Calculated properties

Within r2SCAN on r2SCAN+rVV10 geometries, Si-doped γ-InSe (space group R3m), 3.12% Si on the In sublattice, 5.3×10²⁰ cm⁻³ (bulk layered crystal, periodic neutral dopants, site beside 3 Se and 1 In (upper half of its layer, along z), undoped r2SCAN+rVV10 lattice, site symmetry 3m, no SOC) (remark: not checked against measurements; another form is close in energy, and other methods may prefer it) is found to have a number of free electrons per dopant of 1.

Within r²SCAN, InAlP2 (P-4m2) with 1.56% S substitution for P (3.4×10²⁰ cm⁻³) (long-range-ordered alloy, regularly spaced neutral dopants, constrained to the pristine r2SCAN cell, no SO coupling) (remark: not checked against measurements) is found to have a number of free electrons per dopant of 1.

Within HSE06 on r2SCAN+rVV10 geometries, 2H-stacked MoSe2 (P63/mmc) in which chlorine substitutes for 2.08% of the selenium atoms (impurity density 6.7×10²⁰ cm⁻³) (layered bulk, q = 0 dopants in a periodic supercell, cell fixed at the host r2SCAN+rVV10 lattice, dopant site 3m, spin-orbit coupling not included) (remark: not checked against measurements; another form is close in energy, and other methods may prefer it; one dopant per cell can't show mixed charge states) is found to have a number of free electrons per dopant of 1.

Within HSE06 on r2SCAN geometries, ZnSe (F-43m) at 6.25% Al occupancy of the Zn site (1.4×10²¹ Al atoms per cm³) (periodic dopants in the neutral charge state, lattice vectors of the r2SCAN-relaxed undoped host, spin-orbit effects omitted) (remark: not checked against measurements) is found to have a number of free electrons per dopant of 1 and a computed band gap of the undoped host of 2.377 eV.

InAlP2 (P-4m2) with 3.12% Se substitution for P (6.8×10²⁰ cm⁻³) (long-range-ordered alloy, regularly spaced neutral dopants, constrained to the pristine r2SCAN cell, no SO coupling) was studied in HSE06 on r2SCAN geometries (remark: not checked against measurements), where its number of free electrons per dopant equals 1 and its computed band gap of the undoped host equals 2.267 eV.

S-doped cubic BN (F-43m) with 6.25% of the N sites substituted (5.3×10²¹ cm⁻³) (periodic dopants in the neutral charge state, lattice vectors of the r2SCAN-relaxed undoped host, spin-orbit effects omitted) was studied in r²SCAN (remark: not checked against measurements), where its number of free electrons per dopant equals 1.

Within r²SCAN, wurtzite CdS, space group P6₃mc (No. 186), doped with Ga at 2.78% of the Cd sites (5.5×10^20 cm^-3) (ordered neutral dopants, r2SCAN+rVV10 lattice parameters of the pristine host, spin-orbit coupling neglected) (remark: not checked against measurements) is found to have a number of free electrons per dopant of 1.

Br-doped InGaZnO4 (R3m, 6.25% of O sites substituted, 3.1×10²¹ cm⁻³) (Ga and Zn on distinct layers, neutral supercell dopants, site coordinated by 1 Ga + 3 Zn, host r2SCAN lattice constants, 3m site symmetry, SOC neglected) was studied in TASK on r2SCAN geometries (remark: not checked against measurements; the structure may be peculiar to so small a cell), where its number of free electrons per dopant equals 1.

Zn2SnO4 (P4122) doped with Al on 3.12% of the Zn sites (7.7×10²⁰ cm⁻³) (neutral dopant in a periodic supercell, site coordinated by 6 O, undoped r2SCAN lattice parameters, without SOC) was studied in TASK on r2SCAN geometries (remark: not checked against measurements), where its number of free electrons per dopant equals 1.

In2O3 (Ia-3) with Sb on 3.12% of the In sites (9.5×10²⁰ cm⁻³) (periodic array of neutral dopants, site beside 6 O, at the undoped r2SCAN lattice, site symmetry -3, no spin-orbit coupling) was studied in TASK on r2SCAN geometries (remark: not checked against measurements; another form is close in energy, and other methods may prefer it), where its number of free electrons per dopant equals 2.

O-doped InN (P63mc, 6.25% of N sites substituted, 2.0×10²¹ cm⁻³) (periodic dopants in the neutral charge state, lattice vectors of the r2SCAN-relaxed undoped host, spin-orbit effects omitted) was studied in LAK on r2SCAN geometries (remark: not checked against measurements), where its number of free electrons per dopant equals 1.

La-doped cubic SrTiO3 (Pm-3m) with 6.25% of the Sr sites substituted (1.0×10²¹ cm⁻³) (periodic dopants in the neutral charge state, lattice vectors of the r2SCAN-relaxed undoped host, spin-orbit effects omitted) was studied in TASK on r2SCAN geometries (remark: not checked against measurements; forms that distort the whole host were lower), where its number of free electrons per dopant equals 1.

Within r²SCAN, Se-doped cubic BN (F-43m) with 1.56% of the N sites substituted (1.3×10²¹ cm⁻³) (periodic dopants in the neutral charge state, lattice vectors of the r2SCAN-relaxed undoped host, spin-orbit effects omitted) (remark: not checked against measurements) is found to have a number of free electrons per dopant of 1.

heavily doped GaP (F-43m) with 3.12% substitution of P by Te ([Te] = 7.7×10²⁰ cm⁻³) (periodic dopants in the neutral charge state, lattice vectors of the r2SCAN-relaxed undoped host, spin-orbit effects omitted) was studied in r²SCAN (remark: not checked against measurements), where its number of free electrons per dopant equals 1.

Within LAK on r2SCAN geometries, wurtzite CdS, space group P6₃mc (No. 186), doped with In at 2.78% of the Cd sites (5.5×10^20 cm^-3) (ordered neutral dopants, r2SCAN+rVV10 lattice parameters of the pristine host, spin-orbit coupling neglected) (remark: not checked against measurements) is found to have a number of free electrons per dopant of 1.

CdTe (F-43m) with I on 6.25% of the Te sites (9.0×10²⁰ cm⁻³) (periodic array of neutral dopants, at the undoped r2SCAN+rVV10 lattice, no spin-orbit coupling) was studied in HSE06 on r2SCAN geometries (remark: not checked against measurements), where its number of free electrons per dopant equals 1 and its computed band gap of the undoped host equals 1.541 eV.